Simulation summary

r²SCAN+rVV10 gives Ba3Au2Zn2Sb4 in P-3m1 an interband ε2 (3 eV) of 12 and an interband ε2 (5 eV) of 8.2.
r2SCAN predicts that LaNiCu in Pmma has an interband ε2 (0.5 eV) of 66, an interband ε2 (0.75 eV) of 47, an interband ε2 (1 eV) of 28, an interband ε2 (1.25 eV) of 26, an interband ε2 (1.5 eV) of 28 and an interband ε2 (2 eV) of 19.
r2SCAN gives La2RhCu3Sn4 in P-4m2 an interband ε2 (3 eV) of 11 and an interband ε2 (5 eV) of 8.1.
r2SCAN gives SrMg2Si in P4/nmm an interband ε2 (3 eV) of 10 and an interband ε2 (5 eV) of 4.6.
r2SCAN predicts that Zr2AuZn2 in P4/mbm has an interband ε2 (0.5 eV) of 42, an interband ε2 (0.75 eV) of 33, an interband ε2 (1 eV) of 28, an interband ε2 (1.25 eV) of 25, an interband ε2 (1.5 eV) of 24 and an interband ε2 (2 eV) of 23.
r2SCAN gives YPdPt4 in P-6m2 an interband ε2 (0.5 eV) of 81, an interband ε2 (0.75 eV) of 43, an interband ε2 (1 eV) of 48, an interband ε2 (1.25 eV) of 39, an interband ε2 (1.5 eV) of 31 and an interband ε2 (2 eV) of 21.
r2SCAN gives LaNi4Ga8 in I4/mmm an interband ε2 (3 eV) of 17 and an interband ε2 (5 eV) of 12.
r2SCAN gives Mg8RhCu2 in C2/m an interband ε2 (0.5 eV) of 102, an interband ε2 (0.75 eV) of 62, an interband ε2 (1 eV) of 39, an interband ε2 (1.25 eV) of 24, an interband ε2 (1.5 eV) of 17 and an interband ε2 (2 eV) of 17.
r2SCAN gives FeIrAl2 in Fm-3m an interband ε2 (3 eV) of 9.9 and an interband ε2 (5 eV) of 6.4.
r2SCAN predicts that Hf3Ru4P4 in Immm has an interband ε2 (3 eV) of 18 and an interband ε2 (5 eV) of 12.
r2SCAN gives YAl3Ge3 in R-3 an interband ε2 (0.5 eV) of 1.6, an interband ε2 (0.75 eV) of 1.3, an interband ε2 (1 eV) of 5.8, an interband ε2 (1.25 eV) of 11, an interband ε2 (1.5 eV) of 19 and an interband ε2 (2 eV) of 14.
r2SCAN predicts that Y2Pt4InAl in P-3m1 has an interband ε2 (0.5 eV) of 77, an interband ε2 (0.75 eV) of 53, an interband ε2 (1 eV) of 29, an interband ε2 (1.25 eV) of 24, an interband ε2 (1.5 eV) of 18 and an interband ε2 (2 eV) of 13.